First-principles data

formula  space group  system  functional  calculated bandgap energy [eV]  observed
NbTaAsP(100) surface  Imm2, No. 44  5.1 Å thick layer  r2SCAN meta-GGA  0.00  -
AgF  I4/mmm  -  DFT (PBE)  0.00  AgF (Fm-3m): band gap 2.8 eV
HfSn3Te6S2  -  sheet  HSE06 hybrid DFT  0.00  -
Sb$_{2}$SeSI$_{2}$  Pmc2$_{1}$, No. 26  -  HSE06@PBE  1.93  -